Computed values

Compound & Space group & Case & Method & Calculated VBM–CBM gap [eV] \\
\hline
Cd3SSe2 & Imm2 & (010) surface, 6.4 Å film & HSE06@PBE & 2.43 \\
CdZn2S3 & I-4m2 & (100) surface, 7.9 Å film & RPBE & 2.09 \\